Simulation summary

| Compound | Case | Method | Remark | Result |
|---|---|---|---|---|
| amorphous Ga-Zn oxide (Ga:Zn = 1:5) | Zn atom (bonded to 4 O and 1 H; to 4 O without the defect; 1.80 Å from the defect) at interstitial H (charge -1; as H on metal; nearest metals Zn at 1.6 Å, Zn at 1.8 Å, Zn at 3.0 Å, Zn at 3.0 Å and Zn at 3.2 Å) | r²SCAN | not checked against measurements; a learned potential made the glass; usually not the lowest form at this charge; without the cell's charged background, about 0.2 eV higher per unit of positive charge; with the core hole its sign may differ | initial-state Zn 1s binding energy relative to the average for zinc in the defect-free film -0.04 eV; initial-state contribution to the Zn 1s binding energy shift, referenced to the same atom with no defect present -0.30 eV |
| C diffusion away from the bulk at the Si-terminated ZrSi<sub>2</sub>(021) surface | axes c < a < b, 1.6 C atoms/nm², from its most stable site 2.58 to 5.16 Å deep to that up to 2.58 Å deep | BEEF-vdW on rescaled rev-vdW-DF2 geometries | not checked against measurements | ZPE-uncorrected overall barrier 0.82 eV |